Calculated properties

compound & space group & case & functional & remark & result \\
\hline
Heusler LuAu$_2$In(110) slab & - & 9.8 Å thick & r2SCAN & - & average DOS within approximately ±0.2 eV of the Fermi level 0.507 states/eV per atom \\
Ag & Fm-3m & (111) surface, 9.6 Å film & LDA & - & average DOS within approximately ±0.2 eV of the Fermi level 0.289 states/eV per atom \\
hexagonal Rb$_3$As & - & - & PBE & doubtful & average DOS within approximately ±0.2 eV of the Fermi level 0.094 states/eV per atom \\
NaFeO$_2$(11$\bar{2}$0) slab & R$\bar{3}$m, no. 166 & 8.6 Å thick & LDA & - & average DOS within approximately ±0.2 eV of the Fermi level 0.562 states/eV per atom; largest local magnetic moment (spin contribution) 2.486 Bohr magnetons \\
Nb & Im-3m & (111) surface, 3.8 Å film & PBEsol & - & average DOS within approximately ±0.2 eV of the Fermi level 1.228 states/eV per atom \\
Ru$_2$Rh(001) slab & C2/c, no. 15 & 4.2 Å thick & LDA & - & average DOS within approximately ±0.2 eV of the Fermi level 1.376 states/eV per atom \\
C49 ZrSi$_2$(001) slab & - & 3.7 Å thick & r2SCAN & doubtful & average DOS within approximately ±0.2 eV of the Fermi level 0.522 states/eV per atom \\
B20 NiSi(001) slab & - & 4.5 Å thick & LDA & - & average DOS within approximately ±0.2 eV of the Fermi level 0.392 states/eV per atom \\
NbC(0001) slab & P6$_3$/mmc, no. 194 & 4.4 Å thick & RPBE & - & average DOS within approximately ±0.2 eV of the Fermi level 0.482 states/eV per atom \\
TaW(010) slab & Cmmm, no. 65 & 9.2 Å thick & RPBE & - & average DOS within approximately ±0.2 eV of the Fermi level 0.822 states/eV per atom \\
Fe$_2$CoNi(100) slab & Pmma, no. 51 & 3.5 Å thick & WC & - & average DOS within approximately ±0.2 eV of the Fermi level 1.429 states/eV per atom; near-E$_F$ spin polarization -70.19 %; largest local magnetic moment (spin contribution) 2.849 Bohr magnetons \\
NaTl-type LiZn & Fd$\bar{3}$m, no. 227 & - & LDA & - & average DOS within approximately ±0.2 eV of the Fermi level 0.319 states/eV per atom; mean magnitude of the group velocity on the Fermi surface 9.821 10⁵ m/s \\